Crystal; Space group; Case; Theory; Electron affinity [eV]
CsSbF4; C2; (100) surface, 3.8 Å film; DFT (LDA); 3.1
Pb3Sn2S2Te3; Cm; (010) surface, 4.4 Å film; HISS+SOC; 3.5